Computed values

Calculations on CuMnZn6 (P4/mmm, No. 123) (biaxially strained by +3% in the (001) plane, cell otherwise fixed) with PET-OMat-S (machine-learned potential) yield a strain energy per atom of 14.78 meV per atom and a ⟨σ∥⟩ (tension positive) of 5.189 GPa.

With PET-OMAD-S (machine-learned potential), we obtain for AuSb2Si4 (C2/m, No. 12) (biaxially strained by +2% in the (001) plane, cell otherwise fixed) a strain energy per atom of 9.346 meV per atom and a ⟨σ∥⟩ (tension positive) of 3.364 GPa.

With SevenNet-0 (machine-learned potential), we obtain for Ag5Al4 (P-1) (-0.75% uniaxial strain along [001]) a strain energy per atom of 0.166 meV per atom and a longitudinal stress in uniaxial tension (+) or compression (−) of -0.407 GPa.

Calculations on SiO2 (silica) (P6222, No. 180) (uniaxial [0001] strain of +1.6%) with DFT-LDA yield a strain energy per atom of 1.020 meV per atom and a longitudinal stress in uniaxial tension (+) or compression (−) of 1.603 GPa.

Calculations on C7H8N4S (P21, No. 4) ((001)-plane biaxial strain: -3%) with rVV10 yield a strain energy per atom of 1.741 meV per atom and a ⟨σ∥⟩ (tension positive) of -1.090 GPa.

With DFT (PBEsol), we obtain for LiCN (Pnma) (+2.4% shear strain between [001] and [010]) a strain energy per atom of 0.081 meV per atom and a tangential stress of 0.061 GPa.

With PET-OMat-S (machine-learned potential), we obtain for In2Ga3P4Sb (Cm) (+2.4% uniaxial strain along [010]) a strain energy per atom of 3.754 meV per atom and a longitudinal stress in uniaxial tension (+) or compression (−) of 2.059 GPa.

With PET-OMAD-S (machine-learned potential), we obtain for NbNi2Al8 (Immm) (+4.5% biaxial strain in the (100) plane) a strain energy per atom of 29.67 meV per atom and a ⟨σ∥⟩ (tension positive) of 6.617 GPa.

Calculations on CsRbNbCl4Br2 (I-4m2) (+1.5% uniaxial strain along [001]) with SevenNet-l3i5 (machine-learned potential) yield a strain energy per atom of 0.163 meV per atom and a longitudinal stress in uniaxial tension (+) or compression (−) of 0.099 GPa.

With HSE06 hybrid DFT, we obtain for AsB2Sb (Cm, No. 8) (+3% [100] uniaxial strain, lateral dimensions fixed) (remark: doubtful: two programs disagree under PBEsol) a strain energy per atom of 11.94 meV per atom.

With PET-MAD-S 1.6 (machine-learned potential), we obtain for As4Ga4In3Sb3 (R3m, No. 160) ((10-10)-plane biaxial strain: -2%) a strain energy per atom of 7.804 meV per atom and a ⟨σ∥⟩ (tension positive) of -2.246 GPa.

With CHGNet 0.3.0 (machine-learned potential), we obtain for MnSeO4 (manganese selenate) (Cmcm, No. 63) ((001)-plane biaxial strain: -2.25%) a strain energy per atom of 3.218 meV per atom and a ⟨σ∥⟩ (tension positive) of -1.752 GPa.

With DFT (PBEsol), we obtain for CdCoFe14 (Cmmm, No. 65) ((001)-plane biaxial strain: -1.2%) (remark: doubtful) a strain energy per atom of 3.864 meV per atom.

Calculations on In2O6SnSr (R-3, No. 148) (biaxially strained by +1% in the (0001) plane, cell otherwise fixed) with DFT (PBEsol) yield a strain energy per atom of 2.612 meV per atom and a ⟨σ∥⟩ (tension positive) of 2.975 GPa.

With DFT (PBEsol), we obtain for Li3PSe4 (Pmn21) (-0.8% biaxial strain in the (010) plane) a strain energy per atom of 0.316 meV per atom and a ⟨σ∥⟩ (tension positive) of -0.277 GPa.

Calculations on ordered In0.5Ga0.5Bi (C2/m, No. 12) ((001)-plane biaxial strain: +0.8%) with PET-MAD-S 1.6 (machine-learned potential) yield a strain energy per atom of 0.615 meV per atom and a ⟨σ∥⟩ (tension positive) of 0.408 GPa.

Calculations on C4H10N2S4 (P21/c, No. 14) (+4.5% [010]/[001] shear strain) with rVV10 yield a strain energy per atom of 1.225 meV per atom and a tangential stress of 0.701 GPa.

Calculations on ordered SnS0.2Te0.8 (Imm2, No. 44) ((100)-plane biaxial strain: -1.5%) with PET-MAD-S 1.6 (machine-learned potential) yield a strain energy per atom of 2.822 meV per atom and a ⟨σ∥⟩ (tension positive) of -1.002 GPa.

With PET-MAD-S 1.6 (machine-learned potential), we obtain for AlGaIn5N7 (R3m, No. 160) (uniaxial [0001] strain of -1.5%) a strain energy per atom of 3.098 meV per atom and a longitudinal stress in uniaxial tension (+) or compression (−) of -5.748 GPa.

Calculations on Cr4Ta5 (I4/mmm, No. 139) ((110)-plane biaxial strain: -3%) with SevenNet-l3i5 (machine-learned potential) yield a strain energy per atom of 19.51 meV per atom and a ⟨σ∥⟩ (tension positive) of -7.409 GPa.

Calculations on CsVN2 (Fd-3m) (-1% uniaxial strain along [110]) with PET-OMat-S+D3(BJ) (machine-learned potential) yield a strain energy per atom of 0.624 meV per atom and a longitudinal stress in uniaxial tension (+) or compression (−) of -1.146 GPa.

Calculations on Br3Cd3Sb (Pm-3m, No. 221) ((111)-plane biaxial strain: -1.2%) with PET-MAD-S 1.6 (machine-learned potential) yield a strain energy per atom of 1.541 meV per atom and a ⟨σ∥⟩ (tension positive) of -0.736 GPa.

With r2SCAN meta-GGA, we obtain for stannite Cu2HgGeS4 (I-42m) (+2% biaxial strain in the (100) plane, other dimensions held) a strain energy per atom of 7.715 meV per atom and a ⟨σ∥⟩ (tension positive) of 2.967 GPa.

With TM, we obtain for ordered Mg0.25Hg0.75S (R3m, No. 160) (+2% [1-100] uniaxial strain, lateral dimensions fixed) a strain energy per atom of 2.365 meV per atom and a longitudinal stress in uniaxial tension (+) or compression (−) of 1.547 GPa.

Calculations on ordered Hg0.4Cd0.6Se0.8Te0.2 (Imm2, No. 44) ((100)-plane biaxial strain: -2%) with Stillinger-Weber (force field) yield a strain energy per atom of 6.444 meV per atom and a ⟨σ∥⟩ (tension positive) of -1.800 GPa.

With PET-OMAD-S (machine-learned potential), we obtain for tetragonal silver indium selenide ((110)-plane biaxial strain: +0.5%) a strain energy per atom of 0.314 meV per atom and a ⟨σ∥⟩ (tension positive) of 0.367 GPa.

With r2SCAN+D3(BJ), we obtain for ordered In0.125Ga0.875Te0.375Se0.625 (P3m1, No. 156) ((0001)-plane biaxial strain: -3%) a strain energy per atom of 17.92 meV per atom and a ⟨σ∥⟩ (tension positive) of -3.616 GPa.

Calculations on Pb4S6SeSn3 (Cm, No. 8) (uniaxial [010] strain of +2%) with r2SCAN meta-GGA yield a strain energy per atom of 1.921 meV per atom and a longitudinal stress in uniaxial tension (+) or compression (−) of 1.195 GPa.

Calculations on CdGeMg2S4 (Cm, No. 8) (biaxially strained by +3% in the (001) plane, cell otherwise fixed) with vdW-DF-C09 (remark: doubtful) yield a strain energy per atom of 17.87 meV per atom and a ⟨σ∥⟩ (tension positive) of 4.688 GPa.

Calculations on S5Se5Sn3Ti2 (Cm, No. 8) ((001)-plane biaxial strain: +3%) with r2SCAN+D3(BJ) yield a strain energy per atom of 17.39 meV per atom and a ⟨σ∥⟩ (tension positive) of 3.897 GPa.

With PET-OMat-S (machine-learned potential), we obtain for ordered CoGa0.8Al0.2 (P4/mmm, No. 123) (uniaxial [110] strain of +0.75%) a strain energy per atom of 0.373 meV per atom and a longitudinal stress in uniaxial tension (+) or compression (−) of 1.373 GPa.

Calculations on Co2Nb (P63/mmc, No. 194) ((10-10)-plane biaxial strain: -1.5%) with PET-OMat-S (machine-learned potential) yield a strain energy per atom of 6.917 meV per atom and a ⟨σ∥⟩ (tension positive) of -6.034 GPa.